Formula	Space group	System	Theory	Remark	Result
O vacancy holding two H in amorphous In-Zn oxide (In:Zn = 2:1)	-	8 electron-trapping sites sampled, Fermi level at the CBM	HISS	a learned potential made the glass; not checked against measurements	share of sites most stable in charge state +2 100 %
the gas-phase dissociation Hf(NMe2)3(OMe)⁺ → Hf(NMe2)3 + OCH3⁺ (rearranged)	-	-	ωB97M-V//ωB97X-D3(BJ)	not checked against measurements	dissociation energy D_0 5.45 eV
Ge dangling bond with mixed back-bonding (two Si, one Ge) near SiO2-covered relaxed Si0.5Ge0.5(001)	-	located in Si0.5Ge0.5, interface 2 at a distance of 0.5 Å	HISS	one site in one model; the same calculation in HSE06 failed its lab check on Si and SiC	effective correlation energy U_eff at charge state 0 0.82 eV
WF6 on hydroxylated bixbyite Y2O3(111) with 3.1 bridging OH per nm²	-	molecular adsorbate, areal density 0.52 nm⁻²	ωB97M-V//r²SCAN+rVV10	not checked against measurements; a bond of the surface opens	adsorption energy E_ads (negative = exothermic) -3.61 eV
isolated Cu⁰–Sn⁰ atom pair	-	lowest-energy electronic solution found	scalar-relativistic r²SCAN	-	ε_HOMO(R = 0.3 Å) -2.09 eV; ε_HOMO(R = 0.35 Å) -3.50 eV; ε_HOMO(R = 0.4 Å) -4.21 eV; ε_HOMO(R = 0.45 Å) -7.16 eV; ε_HOMO(R = 0.5 Å) -5.76 eV; ε_HOMO(R = 0.6 Å) -5.16 eV
gas-phase reaction NiCl2(NH3) → NiCl2 + NH3	-	-	a collision-limit estimate on PBE0-D3(BJ)	not checked against measurements	log10(k∞,max/s⁻¹) at 200 °C 3.3; log10(k∞,max/s⁻¹) at 300 °C 5.6; log10(k∞,max/s⁻¹) at 400 °C 7.2
porous organosilicate glass (SiCOH) with two methyl groups to three Si (modelled as Si27C18O45H54)	-	one triplet O2 molecule	r²SCAN on r²SCAN+rVV10 geometries	not checked against measurements; the glass is a bond-switching model; the search can miss sites where the gas takes an electron or reacts	solution energy at the most stable site (relative to the free gas, negative if bound, median of 5 cells) -0.07 eV
intermediate of the gas-phase ligand exchange Ni(CH2CHCH2)Cp + Al(CH3)2Cl → NiCpCl + Al(CH2CHCH2)(CH3)2	-	singlet state, after bond formation but before bond cleavage	ωB97X-D3(BJ)	spin-contaminated	aluminum–carbon distance for the bond that the reaction forms 2.05 Å; Mayer bond order of the Al–C bond formed in the reaction 0.81
gaseous YCl3	-	name: yttrium trichloride	ωB97M-V//ωB97X-D3(BJ)	-	Y 5s contribution to the orbital occupied by the extra electron at the optimized anion geometry 43 %; Y 4d contribution to the orbital occupied by the extra electron at the optimized anion geometry 36 %; proportion of the added electron's orbital lying outside the occupied shells of the free atoms at the optimized anion geometry 19 %; root-mean-square (RMS) radius of the orbital occupied by the extra electron in the geometry-optimized anion 2.1 Å
N-doped Ge (Fd-3m, 8.1×10²⁰ cm⁻³, 1.85 at.% substitutional N)	-	periodic neutral impurities, r2SCAN lattice of the undoped host, spin-orbit coupling neglected, conduction band minimum taken at the L point	r²SCAN	not checked against measurements; its carriers are neither clearly free nor bound	calculated in-gap impurity band centroid above the valence band edge 0.13 eV; calculated E_bottom(in-gap impurity band) − EV -0.29 eV; calculated top of the impurity band in the band gap, measured from the valence band maximum 0.60 eV; in-gap impurity band (IB) occupancy 50 %; N-projected weight of the in-gap impurity band 12 %; weight of the in-gap impurity band on the neighbors of N 27 %
non-crystalline Ga-Zn oxide of metal composition Ga:Zn = 1:1	-	O atom (bonded to 2 Ga and 1 Zn; 3.02 Å from the defect) at interstitial H (charge +1; as a hydroxyl; nearest metals Ga at 2.4 Å, Ga at 2.6 Å, Zn at 2.6 Å, Zn at 2.6 Å and Zn at 2.6 Å)	r²SCAN	not checked against measurements; a learned potential made the glass; includes a lasting rearrangement of the glass; without the cell's charged background, about 0.2 eV higher per unit of positive charge; with the core hole its sign may differ	initial-state O 1s core-level binding energy shift relative to the O average in the defect-free film 0.14 eV; change in the atom's initial-state O 1s binding energy on introducing the defect -0.26 eV
gaseous SF6	-	name: sulfur hexafluoride	ωB97X-D3(BJ)	-	S Hirshfeld charge 0.58 e; Hirshfeld charge q(F) per atom -0.10 e
homonuclear pair of neutral titanium atoms in isolation	-	lowest-energy electronic solution found	scalar-relativistic r²SCAN	-	ε_HOMO(R = 1.1 Å) -3.95 eV; ε_HOMO(R = 1.2 Å) -3.19 eV; ε_HOMO(R = 1.3 Å) -2.68 eV; ε_HOMO(R = 1.4 Å) -2.38 eV; ε_HOMO(R = 1.5 Å) -2.28 eV; ε_HOMO(R = 1.6 Å) -3.16 eV
β-gallia	-	C substituting for O, Wyckoff position 4i, 3-fold coordinated by Ga, average bond length 1.87 Å	r²SCAN with HSE06 band edges	an unsure finite-size correction; a charge may not be stable; the host's gap may be too narrow	ε(+4/+3) − Ev 1.76 eV; Ec − ε(+4/+3) 2.44 eV
bare Ru(0001)	-	ordered monolayer of the carboxylic acid C12H24O2 (R-COOH → RCOO* + ½ H2, R = undecyl), 3.97 molecules per nm², 1 per cell	optB88-vdW on rev-vdW-DF2 geometries	not checked against measurements; noisy by about 0.05 eV	work function of the bare surface 5.32 eV
HF2⁻ attack on cluster-modeled low-k organosilicate (SiF3-CH3) in water with Si-C bond rupture	-	no further explicit waters, etchant at 1 mol/L, associative path	r²SCAN-D4/SMD//B3LYP-D4	this method missed its lab check; with so few waters the separated reactants lie too high, so the etchant seems too reactive	Gibbs free energy barrier at 25 °C (largest rise from the reactants or any preceding minimum) 98.2 kJ/mol; base-10 logarithm of the per-bond Eyring rate in s⁻¹ at 25 °C and an etchant concentration of 1 mol L⁻¹ -4.4
reaction of MoOF4 with CH3OH to form MoO(CH3O)F3 and HF in the gas phase	-	-	transition-state theory with Eckart tunneling on PW6B95-D3(BJ)//ωB97X-D3(BJ)	the same calculation in ωB97M-V missed its lab check on rates	log10 of the high-pressure-limit rate constant (cm³ molecule⁻¹ s⁻¹) at 100 °C -15.7; log10 of the high-pressure-limit rate constant (cm³ molecule⁻¹ s⁻¹) at 200 °C -15.4; log10 of the high-pressure-limit rate constant (cm³ molecule⁻¹ s⁻¹) at 300 °C -15.1; log10 of the high-pressure-limit rate constant (cm³ molecule⁻¹ s⁻¹) at 400 °C -14.9
solution-phase equilibrium C3H2O4²⁻ + [Pd(H2O)4]²⁺ ⇌ [Pd(C3H2O4)(H2O)2]⁰ + 2 H2O (solvent: water)	-	ligand, in any protonation state: malonate	ωB97M-V/SMD//B3LYP-D4 with 12 explicit outer waters	this method missed its lab check; the method's mean absolute error on like measurements is 1.8 log units; a structure keeps a stray imaginary mode	decadic logarithm of the complexation constant at 25 °C 9.6; standard-state reaction Gibbs free energy (25 °C) -54.8 kJ/mol
α-quartz silicon(IV) oxide	-	Pt in an interstitial position, total spin moment of 1 μB in the -1 charge state and 0 μB in the -2 charge state, with a metastable structure in the -1 charge state	r²SCAN	one charge is never the lowest (negative U); such values missed their lab check	reorganisation energy λ for q = -1, starting at the q = -2 equilibrium geometry 0.91 eV; Huang–Rhys factor in charge state -1, starting from the geometry of charge state -2 40; effective phonon energy ħΩ in charge state -1, along the -1/-2 configuration coordinate 16 meV; reorganisation energy λ for q = -2, starting at the q = -1 equilibrium geometry 1.04 eV; Huang–Rhys factor in charge state -2, starting from the geometry of charge state -1 48; effective phonon energy ħΩ in charge state -2, along the -1/-2 configuration coordinate 16 meV
MoCl5 on amorphous HfO2 with 6.7 OH/nm²	-	molecular adsorbate, areal density 0.84 nm⁻²	r²SCAN+rVV10	one small patch, and a learned potential made the glass; a bond of the surface opens	surface deformation energy 3.70 eV; adsorbate contribution to the deformation energy 1.74 eV; interaction energy between the distorted adsorbate and distorted surface -8.31 eV; change in nonlocal dispersion energy on adsorption -0.64 eV; zero-point vibrational energy difference upon adsorption 0.03 eV; highest harmonic ν̃ of the adsorbate 808 cm^-1
ligand redistribution Al(CH3)2Cl(g) + BH3(g) → AlH(CH3)2(g) + BH2Cl(g)	-	-	ωB97X-D3(BJ)	-	d(Al–H) of the new bond in the first product 1.59 Å; Mayer bond order (MBO) of the newly formed Al–H bond in the first product 0.94; partial atomic charge (Hirshfeld) on Al in product 1 0.55 e
the gas-phase dissociative ionization e⁻ + SeEtF → SeF + C2H5⁺ + 2 e⁻	-	-	PBE0-D3(BJ)//ωB97X-D3(BJ)	not checked against measurements	minimum energy thermochemically required for the reaction at 0 K 10.82 eV
amorphous In-Ga-Zn oxide (In:Ga:Zn = 3:1:1)	-	O atom (neighbours In at 2.07 Å (which has 5 O), In at 2.18 Å (6 O), In at 2.25 Å (6 O)), defect-free, quenched sample 4, 1 eV broadening, energy scale calibrated to ZnO's measured peak	LAK with a full core hole on r²SCAN geometries	such values missed their lab check; a learned potential made the glass	onset energy of the oxygen K-edge NEXAFS spectrum at the 0.25 Mb level 530.61 eV; O K-edge XAS intensity-weighted average energy (IWAE, 528–548 eV) 537.88 eV; photon energy of the 1st of 2 absorption maxima at the oxygen K edge 532.7 eV; E_peak (O K-edge XAS, 2nd of 2 peaks) 537.3 eV
a-InGaZnO4 model prepared by cooling at 3 K/ps	-	O atom (neighbours Zn at 2.05 Å (which has 4 O), In at 2.13 Å (5 O), In at 2.18 Å (5 O), In at 2.27 Å (4 O); 2.99 Å from the defect) at an O vacancy (charge +1; the missing O was bonded to 3 In; nearest metals In at 2.1 Å, In at 2.2 Å, In at 2.3 Å, Zn at 2.9 Å and Ga at 3.4 Å)	LAK on r²SCAN geometries	not checked against measurements; a learned potential made the glass; this form is never the stable one in HSE06	A_iso(¹⁷O) -118 MHz; ¹⁷O hyperfine tensor eigenvalue closest to zero -106 MHz; intermediate-magnitude principal component of the oxygen-17 hyperfine interaction -106 MHz; largest-magnitude principal component of the oxygen-17 hyperfine interaction -142 MHz
wurtzite CdS	P63mc	Zr on Cd's site	HSE06	-	zero-phonon transition energy for hole capture by the q = +1 defect 1.87 eV; lattice relaxation energy for hole capture by the +1 charge state 0.39 eV; mean phonon energy of the q → q + 1 hole-capture transition with q = +1 36 meV; Huang–Rhys factor (lower bound) for hole capture in the +1 charge state 11.0; classical barrier height Eb for nonradiative h⁺ capture at q = +1 1.40 eV; vertical emission energy for radiative hole capture by the +1 state 1.48 eV
Pca2₁ ZrO2 with 6.25% Si on the cation sites	-	biaxially strained (-1%) (001) film, single Zr30Si2O64 SQS, coherent polarization reversal, O-crossing path through Pbcm (cation planes traversed)	r²SCAN+rVV10	this method missed its lab check; real films switch at far lower fields	intrinsic switching field from the maximum slope of the energy path, forward 18.5 MV/cm; intrinsic coercive field from the maximum slope of the switching path, backward 16.1 MV/cm
wurtzite Al0.75Sc0.25N with B on 8.33% of the cation sites	-	(0001) film at -3% biaxial strain, one quasi-random Al32Sc12B4N48 cell, single domain	r²SCAN	not checked against measurements	elastic stiffness coefficient c11 (Voigt notation) 333 GPa; elastic stiffness coefficient c12 (Voigt notation) 162 GPa; elastic stiffness coefficient c13 (Voigt notation) 128 GPa; elastic stiffness coefficient c33 (Voigt notation) 320 GPa; elastic stiffness coefficient c44 (Voigt notation) 80 GPa
a-InGaZnO (In:Ga:Zn = 2:1:3)	-	In atom (with a share of the trapped electrons; neighbours O at 2.15, 2.31, 2.35 and 2.40 Å; nearest metal Zn at 2.76 Å; 4.5 Å from the defect) at interstitial H (charge -1; as a hydroxyl; nearest metals Zn at 2.4 Å, Zn at 2.6 Å, In at 2.7 Å, In at 2.7 Å and Zn at 2.8 Å)	LAK ΔSCF on r²SCAN geometries	not checked against measurements; a learned potential made the glass; it may ionize in a larger cell; metals trap two of the electrons, and in HSE06 such forms are almost never as stable as charge +1; includes a lasting rearrangement of the glass; without the cell's charged background, about 0.2 eV higher per unit of positive charge	In 3d core-level binding energy shift relative to the In average in the defect-free film -0.62 eV
non-crystalline In-Zn oxide of metal composition In:Zn = 1:3	-	O atom (neighbours Zn at 1.98 Å (which has 4 O), Zn at 2.07 Å (5 O), Zn at 2.08 Å (4 O), In at 2.22 Å (5 O); H at 2.21 Å; 2.21 Å from the defect) at interstitial H (charge 0; as H on metal; nearest metals Zn at 1.7 Å, Zn at 2.0 Å, Zn at 2.2 Å, Zn at 2.7 Å and Zn at 2.8 Å)	LAK on r²SCAN geometries	a learned potential made the glass; the structure isn't a minimum in HSE06; this form is never the stable one in HSE06	spin-up minus spin-down s-electron count in the atomic PAW sphere 0.008 electrons; α minus β p-electron population in the atom's PAW sphere 0.157 electrons
alpha-quartz germanium oxide	P3_121	Cl substituting for O	r²SCAN	-	N_unpaired (q = +1) 0.0; N_unpaired (q = 0) 1; N_unpaired (q = -1) 0.0
gaseous (diethylamino)trimethylsilane (SiMe3(NEt2))	-	Si atom (bonded to N and 3 C), isolated molecule	RPBE ΔSCF on r²SCAN+rVV10 geometries	-	Si 2p3/2 XPS binding energy on the vacuum scale with single-line experimental calibration 105.68 eV; XPS chemical shift of Si 2p3/2 vs. Si bonded to 4 H in SiH4(g) -1.42 eV
hydrogen-terminated Si(001)-2×1 surface	-	reaction GaCH3(g) + H* → GaH(CH3)* (insertion in a surface bond) at a surface Ge atom next to Si, 2.36 nm² supercell	r²SCAN+rVV10	its k-points omit Γ, so the gap may be too wide	calculated thin-slab Eg including surface states prior to reaction 1.98 eV; calculated E_LUMO − E_HOMO of the thin slab in the TS configuration (surface states counted) 1.46 eV; calculated band gap of the thin slab with adsorbed products (surface states included) 1.99 eV